Calculations on Si-N bond scission by aqueous H$_{2}$SO$_{4}$ in Si(NH$_{2}$)$_{3}$-NH$_{2}$ (a model cluster for Si3N4) (microsolvated by 3 additional H2O, c(preassociated etchant) = 1 mol/L, competing associative path, not the lowest path found) with LC-ωPBE-D3(BJ)/SMD//B3LYP-D4 (remark: this method missed its lab check; ωB97M-V's Si-N barriers are far below those from measured etch rates) yield a Gibbs energy of activation at 25 °C taken as the largest increase from the reactants or any preceding minimum of 38.1 kJ mol⁻¹.
With PBE0-D3(BJ)//ωB97X-D3(BJ), we obtain for bond scission in a free Nb(OH)3 molecule to form Nb(OH)2 and OH (remark: not checked against measurements; a ground state's spin is unsure) a bond dissociation energy D_0 of 4.22 eV.
Calculations on an O atom (bonded to 1 Ga and 2 Zn; 2.74 Å from the defect) at an O vacancy holding one H (charge +1; as H on metal; the missing O was bonded to 1 Ga and 3 Zn; nearest metals Ga at 1.8 Å, Zn at 2.1 Å, Zn at 2.3 Å, Zn at 2.8 Å and Zn at 2.9 Å) in InGaZnO$_{4}$ quenched into the amorphous state at 270 K ps⁻¹ with HSE06 on r2SCAN geometries (remark: such values missed their lab check; a learned potential made the glass) yield a ¹⁷O quadrupolar coupling constant C_Q of 4.75 MHz.
Calculations on HfO$_{2}$ (Pca2₁) ((101) film at 0% in-plane biaxial strain, single-domain switching, polar and nonpolar (spacer) layers trading places) with r2SCAN (remark: not checked against measurements) yield a ferroelectric switching barrier of 54.5 meV per formula unit and a P$_{s}$ along c (ΔP/2) of 52.1 μC/cm².
With PBEsol, we obtain for the Pd atom adsorbed on the mixed Pd–Si termination of Fe$_{2}$P-type Pd$_{2}$Si(11-21) (top atoms rearranged into the most stable geometry found in the bulk-terminated surface cell) (remark: the same calculation in r2SCAN missed its lab check on pure metals' adatoms; the crystal distorts easily, so it may depend on the cell; the path runs obliquely to this direction) a migration energy along [11-2] of 0.66 eV, an activation energy for diffusion along [11-2] (formation + migration), stoichiometric crystal at 300 °C of 1.62 eV, a migration energy in the [11-2] direction referenced to the lowest metastable state on the path of 0.44 eV, an activation energy for migration across [11-2] of 0.66 eV, an activation energy for diffusion perpendicular to [11-2] (formation + migration), stoichiometric crystal at 300 °C of 1.62 eV and a saddle-point energy for migration across [11-2] relative to the path's lowest metastable state of 0.44 eV.
Calculations on Y,Ge-codoped polar orthorhombic (Pca2_1) Hf$_{0.5}$Zr$_{0.5}$O$_{2}$ with Y on 12.5% and Ge on 6.25% of the cation sites and compensating vacancies on 3.12% of the O sites (no applied stress, one SQS realization with cell contents Hf$_{13}$Zr$_{13}$Y$_{4}$Ge$_{2}$O$_{62}$) with LDA yield an average clamped static dielectric constant of 27.8, an ε$_{aa}$(0) at fixed strain, a being the long axis of 20.7, a clamped static relative permittivity along b of 25.4 and an ε$_{33}$^S (static, polar axis c) of 37.3.
With r2SCAN, we obtain for Si$_{3}$N$_{4}$ (No. 176) (isostructural with β-Si$_{3}$N$_{4}$, shear plane (11-20), shear direction [0001], remaining stresses relaxed) a relative change in shear-plane spacing at 1.4% shear strain of 0.0 %, a relative change in shear-plane spacing at 3.5% shear strain of 0.0 %, a relative change in shear-plane spacing at 7% shear strain of 0.0 %, a relative change in shear-plane spacing at 10.5% shear strain of 0.0 %, a relative change in shear-plane spacing at 14% shear strain of -0.1 % and a relative change in shear-plane spacing at 17.5% shear strain of -0.1 %.
With CCSD(T)//ωB97X-D3(BJ), we obtain for the gas-phase dissociative ionization e⁻ + SiH3(iPr) → SiH2(iPr)⁺ + H + 2 e⁻ (remark: not checked against measurements) a reaction threshold energy from thermochemistry at 0 K of 10.91 eV.
Calculations on an extra Cl atom in amorphous Ta2N (mean over cells) with r2SCAN on a learned potential's geometries (remark: a learned potential made the glass; too high, as those sites weren't relaxed in DFT) yield a median energy of its other sites above the most stable of 3.82 eV.
With r2SCAN-D4//ωB97X-D3(BJ), we obtain for the electron-attachment-induced fragmentation of vapor-phase LaF$_{2}$ into LaF⁻ and neutral F (remark: not checked against measurements) a reaction threshold energy from thermochemistry at 0 K of 5.92 eV.
Calculations on a pseudomorphic Os film on Rh(110) (2 ML thick) with r2SCAN+rVV10 (remark: the slab's magnetism may be an artefact) yield a work function (WF) of 4.81 eV, a nearest-neighbour distance between first-layer atoms and substrate Rh atoms of 2.74 angstrom, a net atomic charge from Bader analysis, per first-layer atom of 0.07 e, an abs(μ$_{spin}$) per atom (Hirshfeld, top layer) of 0.01 μB and a top-layer ε$_{d}$ relative to E$_{F}$ of -1.70 eV.
Calculations on the reaction Ti-O + H2 → Ti-H + H-O of one molecule with one Ti-O bond in amorphous-phase TiO$_{2}$ (at one 1.82 Å bond picked for a low product, with the attacked Ti bonded to 5 O, and the leaving O to 2 Ti at an angle of 146° to the bond, in the product) with r2SCAN+rVV10 (remark: a learned potential made the glass; other bonds change too; reducing the cations instead may be far more favourable; the attacked bond doesn't fully break) yield a QTAIM charge of the attacked Ti center of 2.25 e, a Bader charge on the leaving O atom of -1.26 e, a partial charge (Bader) on the attacking H of the molecule of -0.48 e and an AIM charge on the hydrogen atom being transferred of 0.67 e.
Calculations on a single Ru adatom on Co(0001) with Ga in a quarter of its top layer with RPBE (remark: the added element's arrangement is assumed) yield a nearest-neighbour distance to Co at the saddle point for the most facile hop of 2.24 angstrom, an adatom height at the transition state of the easiest hop, relative to the clean surface's outermost atom of 1.43 angstrom, a Bader charge at the transition state for the most favourable hop of -0.18 e and an abs(μ$_{spin}$) on the adatom (Hirshfeld, easiest-hop saddle) of 1.83 μB.
Calculations on the formation of [GaCl(OH)$_{3}$]⁻ and NH$_{3}$ from [Ga(OH)$_{3}$(NH$_{2}$)]⁻ and HCl in aqueous solution (1 mol dm⁻³ in pure water, undissociated forms, no explicit solvent) with PBE0-D3(BJ)/SMD//B3LYP-D4 (remark: checked against only a few measurements) yield a free-energy change ΔG from reactants to products at 25 °C of -129.9 kJ mol⁻¹.
With LAK on r2SCAN geometries, we obtain for an O atom (bonded to 3 In and 1 Ga; 3.35 Å from the defect) at an O vacancy (charge +2; the missing O was bonded to 3 In and 1 Zn; nearest metals In at 2.4 Å, In at 2.4 Å, In at 2.4 Å, Zn at 2.9 Å and In at 3.2 Å) in amorphous multicomponent oxide with In, Ga and Zn cations in a mole ratio of 3:1:2 (remark: such values missed their lab check; a learned potential made the glass) a ¹⁷O quadrupolar coupling constant C_Q of -1.54 MHz.
With r2SCAN, we obtain for an O atom (neighbours Ga at 1.88 Å (which has 5 O), Ga at 1.91 Å (3 O), Ga at 2.02 Å (5 O); 2.14 Å from the defect) at an O vacancy (charge +1; the missing O was bonded to 3 Ga; nearest metals Ga at 1.7 Å, Ga at 2.1 Å, Ga at 2.4 Å, Ga at 2.6 Å and Ga at 3.3 Å) in Ga$_{2}$O$_{3}$ with an amorphous structure (remark: a learned potential made the glass; this form is never the stable one in HSE06) a local s spin magnetization inside the PAW sphere of 0.006 electrons and an atomic p spin population (PAW sphere) of 0.064 electrons.
With rev-vdW-DF2, we obtain for an ordered monolayer of the alkyne C14H26 (R-C≡CH → RCC* + ½ H2, R = dodecyl) on pristine Cu(111) (2-molecule cell, 5.21 molecules/nm²) (remark: this kind of calculation missed its lab check) a coating thickness t (highest atom of the surface before coating to highest atom of the monolayer, H ignored) of 15.3 angstrom.
Calculations on an O atom (bonded to 1 Ga and 2 Zn; 3.43 Å from the defect) at an O vacancy (charge 0; the missing O was bonded to 2 In and 2 Zn; nearest metals Zn at 1.7 Å, In at 1.8 Å, In at 2.5 Å, Zn at 2.6 Å and Zn at 3.5 Å) in amorphous In-Ga-Zn oxide (In:Ga:Zn = 1:1:2) with HSE06 on r2SCAN geometries (remark: such values missed their lab check; a learned potential made the glass) yield a ¹⁷O quadrupolar coupling constant C_Q of 5.16 MHz.
Calculations on B incorporated on the Ta sublattice (BTa) in ferroelectric LiTaO$_{3}$ (No. 161) with HSE06 (remark: a charge may not be stable; the carriers may be the host's own; the host's gap is unsure) yield a transition level ε(4+/3+) measured from the VBM of 0.14 eV and a transition level ε(4+/3+) measured down from the CBM of 5.34 eV.
With r2SCAN, we obtain for a Zn atom (bonded to 4 O; 2.69 Å from the defect) at interstitial H (charge +1; as a hydroxyl; nearest metals Zn at 2.5 Å, Zn at 2.7 Å, Zn at 2.8 Å, Ga at 2.8 Å and Ga at 3.1 Å) in amorphous gallium zinc oxide with an atomic Ga:Zn ratio of 1:2 (remark: such values missed their lab check; a learned potential made the glass; includes a lasting rearrangement of the glass) an electric quadrupole interaction constant C_Q(⁶⁷Zn) of 14.7 MHz and a η (EFG) of 0.41.
Calculations on the process e⁻ + Ru(CO)$_{4}$(PF$_{3}$) → Ru(CO)$_{4}$ + PF$_{3}$⁻ (dissociative attachment, gas phase) with ωB97M-V//ωB97X-D3(BJ) (remark: not checked against measurements) yield a reaction threshold energy from thermochemistry at 0 K of 1.83 eV.
Calculations on a periodic (111) heterostructure of alternating SrTiO$_{3}$ and BaZrO$_{3}$ perovskite layers (3/1 cation-plane stacking, zero stress, P1 symmetry, pseudocubic a ≤ b ≤ c) with LDA (remark: not checked against measurements; functionals disagree on how polar it is; omits the quantum motion that keeps real SrTiO3 non-polar) yield an average Ti polar off-centering along a of 0.002 angstrom, an average polar displacement of Ti along b of 0.019 angstrom and a mean Ti polar displacement ⟨u$_{c}$⟩ of 0.007 angstrom.
Calculations on gaseous ZrS (name: zirconium monosulfide) with ωB97M-V//ωB97X-D3(BJ) (remark: a ground state's spin is unsure; spin-contaminated; not a one-electron transition, so may not be a spectrum's first strong band) yield a Zr 5s contribution to the hole orbital after ionisation without geometry relaxation of 60 %, a Zr 4d contribution to the hole orbital after ionisation without geometry relaxation of 36 %, a hole-orbital weight outside the occupied free-atom shells (vertical ionization) of 4 % and a r.m.s. radius of the orbital that loses an electron on vertical ionisation of 1.8 angstrom.
Calculations on Si (Fd-3m) with Te on 0.781% of the Si sites (3.9×10²⁰ cm⁻³) (periodic array of neutral dopants, at the undoped r2SCAN lattice, no spin-orbit coupling) with TASK on r2SCAN geometries (remark: the same calculation in HSE06 missed its lab check) yield a calculated change in the gap between the host-like VBM and CBM on doping of -0.098 eV.